{"compound": "AgAuS", "space_group": "P21/m", "method": "rVV10", "Hill shear modulus [GPa]": 10.23, "Hill-averaged Young's modulus [GPa]": 28.07, "VRH Poisson's ratio": 0.373, "polycrystalline longitudinal sound velocity [km/s]": 2.508, "transverse sound velocity vt of the polycrystalline aggregate [km/s]": 1.129}
{"compound": "CaF2", "space_group": "Fm-3m", "system": "started as fluorite", "method": "PET-OMAD-S (machine-learned potential)", "Hill shear modulus [GPa]": 43.43, "Hill-averaged Young's modulus [GPa]": 110.9, "C11 [GPa]": 164.7, "C12 [GPa]": 41.74, "C44 [GPa]": 34.31, "VRH Poisson's ratio": 0.277, "experiment": "shear modulus 42.58 GPa (fluorite, 298 K, Hill average of single-crystal constants, pulse ultrasonic), Young's modulus 98.6 GPa, C11 164.4 GPa (single crystal, 293 K, ultrasonic), C12 44.62 GPa (single crystal, 295.5 K), C44 33.8 GPa (single crystal, 295.5 K), Poisson's ratio 0.28 (single crystal, typical value)"}
{"compound": "SrScZn2Ga2", "space_group": "P-3m1", "method": "PET-OMat-S (machine-learned potential)", "Hill shear modulus [GPa]": 37.59, "Hill-averaged Young's modulus [GPa]": 90.64, "C11 [GPa]": 130.7, "C12 [GPa]": 26.90, "C13 [GPa]": 19.37, "C33 [GPa]": 82.29}
{"compound": "Pb3SSeTe", "space_group": "P3m1", "method": "PET-OMat-S (machine-learned potential)", "Hill shear modulus [GPa]": 21.32, "Hill-averaged Young's modulus [GPa]": 54.84, "VRH Poisson's ratio": 0.286, "polycrystalline longitudinal sound velocity [km/s]": 3.030, "transverse sound velocity vt of the polycrystalline aggregate [km/s]": 1.658, "elastic-constant Debye temperature TD [K]": 175.8}
{"compound": "MgWF6", "space_group": "Fm-3m", "method": "GGA-PBEsol", "Hill shear modulus [GPa]": 32.79, "Hill-averaged Young's modulus [GPa]": 86.70, "C11 [GPa]": 200.0, "C12 [GPa]": 21.75, "C44 [GPa]": 14.20, "VRH Poisson's ratio": 0.322}
{"compound": "V2W2CN3", "space_group": "Pmm2", "method": "PET-OMAD-S (machine-learned potential)", "Hill shear modulus [GPa]": 188.7, "Hill-averaged Young's modulus [GPa]": 476.6, "VRH Poisson's ratio": 0.263, "polycrystalline longitudinal sound velocity [km/s]": 7.109, "transverse sound velocity vt of the polycrystalline aggregate [km/s]": 4.034, "elastic-constant Debye temperature TD [K]": 633.4}
{"compound": "In3AlSb3As", "space_group": "Cm", "method": "PET-OMat-S (machine-learned potential)", "Hill shear modulus [GPa]": 22.07, "Hill-averaged Young's modulus [GPa]": 56.40, "VRH Poisson's ratio": 0.278, "empirically estimated Vickers hardness [GPa]": 3.333, "polycrystalline longitudinal sound velocity [km/s]": 3.745, "transverse sound velocity vt of the polycrystalline aggregate [km/s]": 2.078}
{"compound": "LaCuAl2Ga", "space_group": "I4mm", "method": "MACE-MPA-0 (machine-learned potential)", "Hill shear modulus [GPa]": 51.25, "Hill-averaged Young's modulus [GPa]": 125.4, "C11 [GPa]": 135.6, "C12 [GPa]": 33.10, "C13 [GPa]": 55.38, "C33 [GPa]": 122.7}
{"compound": "Cd4SbAsCl2", "space_group": "I-4", "method": "GGA-PBEsol", "Hill shear modulus [GPa]": 6.67, "Hill-averaged Young's modulus [GPa]": 18.73, "C11 [GPa]": 33.07, "C12 [GPa]": 30.85, "C13 [GPa]": 29.05}
{"compound": "Ag2AlBTe2Se2", "space_group": "C2", "method": "GGA-PBEsol", "Hill shear modulus [GPa]": 9.28, "Hill-averaged Young's modulus [GPa]": 26.50, "highest phonon frequency at q = 0 for the cell used in the calculation [cm⁻¹]": 524.6, "ΔE_mix vs. I-4 Ag2AlBSe4 and I-4 Ag2AlBTe4 [meV/atom]": 13.18, "VRH Poisson's ratio": 0.428, "polycrystalline longitudinal sound velocity [km/s]": 3.564}
{"compound": "KLiTlSb", "space_group": "R3m", "method": "GGA-PBEsol", "Hill shear modulus [GPa]": 9.02, "Hill-averaged Young's modulus [GPa]": 23.15, "C11 [GPa]": 38.98, "C12 [GPa]": 14.48, "C13 [GPa]": 10.97}
{"compound": "MoPd5", "space_group": "Cmmm", "method": "MACE-MPA-0 (machine-learned potential)", "Hill shear modulus [GPa]": 78.27, "Hill-averaged Young's modulus [GPa]": 205.7, "VRH Poisson's ratio": 0.314, "polycrystalline longitudinal sound velocity [km/s]": 5.044, "transverse sound velocity vt of the polycrystalline aggregate [km/s]": 2.627, "elastic-constant Debye temperature TD [K]": 352.3}
{"compound": "Be2Cd2STe3", "space_group": "Pmm2", "method": "PET-MAD-S 1.6 (machine-learned potential)", "Hill shear modulus [GPa]": 22.74, "Hill-averaged Young's modulus [GPa]": 59.39, "VRH Poisson's ratio": 0.306, "polycrystalline longitudinal sound velocity [km/s]": 3.937, "transverse sound velocity vt of the polycrystalline aggregate [km/s]": 2.082, "elastic-constant Debye temperature TD [K]": 233.8}
{"compound": "In2AlGaS6", "space_group": "P1", "method": "PET-MAD-S 1.6 (machine-learned potential)", "Hill shear modulus [GPa]": 18.38, "Hill-averaged Young's modulus [GPa]": 46.35, "VRH Poisson's ratio": 0.261, "polycrystalline longitudinal sound velocity [km/s]": 3.986, "transverse sound velocity vt of the polycrystalline aggregate [km/s]": 2.269, "elastic-constant Debye temperature TD [K]": 259.9}
{"compound": "Ba2AsI", "space_group": "R3m", "method": "MACE-MPA-0 (machine-learned potential)", "Hill shear modulus [GPa]": 12.19, "Hill-averaged Young's modulus [GPa]": 29.62, "C11 [GPa]": 37.12, "C12 [GPa]": 11.91, "C13 [GPa]": 5.94, "C33 [GPa]": 34.54}
{"compound": "MgZnPt2O6", "space_group": "R3", "method": "MACE-MPA-0 (machine-learned potential)", "Hill shear modulus [GPa]": 64.95, "Hill-averaged Young's modulus [GPa]": 174.1, "highest phonon frequency at q = 0 for the cell used in the calculation [cm⁻¹]": 599.2, "ΔE_mix vs. R3c MgPtO3 and R3c ZnPtO3 [meV/atom]": 5.397, "VRH Poisson's ratio": 0.340, "polycrystalline longitudinal sound velocity [km/s]": 5.538}